Computed values

r2SCAN ΔSCF on HSE06 geometries predicts that a Si atom (bonded to 1 Cl at 2.07 Å and 3 Si at 2.30 to 2.37 Å; bonded to the added Cl; 0.9 Å into the Si from the interface) at a Si dangling bond (backed by three Si, a centre of the Pb family) with added Cl (charge 0; 0.2 Å into the Si from the interface) in a stack of SiO2 on Si(001) (model 3) (remark: atoms' shifts narrowly missed their lab check; one small model of the interface; the frozen core made Si's shifts 12% too large in test molecules) has a Si 2p core-level shift relative to the same atom in the defect-free structure of 0.69 eV.